Simulation summary

| Crystal | Space group | Theory | Result |
|---|---|---|---|
| RhNiCo6 | P-6m2 | r²SCAN | Drude plasma energy ħΩ_p 5.41 eV; rms Fermi velocity ⟨v_F²⟩^(1/2) 3.77 ×10⁵ m/s; resistivity–mean free path product (ρλ) 8.71 ×10⁻¹⁶ Ω m²; lowest Drude plasma frequency 5.23 eV; maximum plasma frequency 5.74 eV; product of bulk resistivity and mean free path (ρ_0λ) along the optimal axis 6.20 ×10⁻¹⁶ Ω m² |
| AgNi6Sc12 | Im-3 | r²SCAN | Drude plasma energy ħΩ_p 1.31 eV; rms Fermi velocity ⟨v_F²⟩^(1/2) 1.15 ×10⁵ m/s; resistivity–mean free path product (ρλ) 37.2 ×10⁻¹⁶ Ω m²; spin polarization P of the electric current -16 % |